- Ca2Ni3PdSn4 (P-4m2): r2SCAN colour CIELAB (L*) 78, colour CIELAB (a*) 3, colour CIELAB (b*) 11, colour CIELAB (C*) 12
- tetragonal Bi₂SrZn₂ (I4/mmm): r2SCAN+rVV10 colour CIELAB (L*) 79, colour CIELAB (a*) -2, colour CIELAB (b*) -2, colour CIELAB (C*) 2
- orthorhombic Ir₃Rh₃V₂ (Pmmm): r2SCAN colour CIELAB (L*) 88, colour CIELAB (a*) -1, colour CIELAB (b*) -2, colour CIELAB (C*) 3
- TaNb2Ir (P42/mmc): r2SCAN colour CIELAB (L*) 84, colour CIELAB (a*) 0.00, colour CIELAB (b*) 0.00, colour CIELAB (C*) 0.00
- cubic InRhRuTa (F-43m): r2SCAN colour CIELAB (L*) 76, colour CIELAB (a*) 4, colour CIELAB (b*) -5, colour CIELAB (C*) 6
- orthorhombic CuPrSn₂ (Cmcm): r2SCAN colour CIELAB (L*) 80, colour CIELAB (a*) 1, colour CIELAB (b*) 3, colour CIELAB (C*) 3
- monoclinic Cu₂Pd₈Sc (C2/m): r2SCAN colour CIELAB (L*) 83, colour CIELAB (a*) 0.00, colour CIELAB (b*) 4, colour CIELAB (C*) 4
- orthorhombic NiScSi₃ (Cmmm): r2SCAN colour CIELAB (L*) 77, colour CIELAB (a*) 0.00, colour CIELAB (b*) 0.00, colour CIELAB (C*) 0.00
- Ca2CuZn3 (Fmmm): r2SCAN colour CIELAB (L*) 86, colour CIELAB (a*) 1, colour CIELAB (b*) -3, colour CIELAB (C*) 4
- SrB6 (Pm-3m): r2SCAN colour CIELAB (L*) 63, colour CIELAB (a*) -4, colour CIELAB (b*) -3, colour CIELAB (C*) 5
- hexagonal In₄LaMg₆ (P-6m2): r2SCAN colour CIELAB (L*) 85, colour CIELAB (a*) 0.00, colour CIELAB (b*) -3, colour CIELAB (C*) 3
- orthorhombic Cu₂NiTa (Pmmn): r2SCAN colour CIELAB (L*) 78, colour CIELAB (a*) -3, colour CIELAB (b*) 1, colour CIELAB (C*) 3
- orthorhombic AlRh₆Sc₅ (Immm): r2SCAN colour CIELAB (L*) 73, colour CIELAB (a*) 5, colour CIELAB (b*) 15, colour CIELAB (C*) 16
- Ag5AtF4 (C2/m): r2SCAN colour CIELAB (L*) 53, colour CIELAB (a*) 2, colour CIELAB (b*) -6, colour CIELAB (C*) 6
- hexagonal CSeTiZr (P6₃mc): r2SCAN colour CIELAB (L*) 69, colour CIELAB (a*) 1, colour CIELAB (b*) 9, colour CIELAB (C*) 9
- trigonal IrPdPt (P3m1): r2SCAN colour CIELAB (L*) 90, colour CIELAB (a*) -1, colour CIELAB (b*) 4, colour CIELAB (C*) 4